Calculated properties

r2SCAN+rVV10 predicts that a surface O atom (bonded to 2 Al, and to Si of the adsorbate; 0.4 Å above the adsorbate-free surface's top heavy atom) beside reacted SiMe3F (split into C2H6FSi (on Al and O) and CH3 (on Al)) on pristine α-Al₂O₃(0001) (coverage 0.73 per nm²) (remark: other products may be lower) has an O-Al bond length (min) of 1.93 Å, a max. O-Al bond distance of 2.03 Å and a bond length between surface O and adsorbate Si of 1.66 Å.